DFT results

formula & symmetry & functional & DOS at the Fermi level [per eV per atom] \\
\hline
La₂ScPt₄Zn₃ & #115 & DFT-r2SCAN & 0.49 \\
Sc₂ZrPd₃ & #65 & DFT-r2SCAN & 0.81 \\
Np2Pd2In & P4/mbm & DFT-r2SCAN & 0.54 \\
Mn₂RhAu & #47 & DFT-r2SCAN & 0.13 \\
SrNiCu₂ & #166 & DFT-r2SCAN & 0.46 \\
MgCo₃B₂ & #191 & DFT-r2SCAN & 0.26 \\
La3Cu4Ga2 & C2/m & DFT-r2SCAN & 0.73 \\
Ag₇SnTe₆ & #146 & r²SCAN+rVV10 & 0.45 \\
TaFeCoNi & #47 & DFT-r2SCAN & 0.32 \\
Ti₂Se₃ & #15 & DFT-r2SCAN & 0.37 \\
Ta₃Nb₄V & #123 & DFT-r2SCAN & 1.29 \\
Hf6NbIr5 & Cmmm & DFT-r2SCAN & 0.50 \\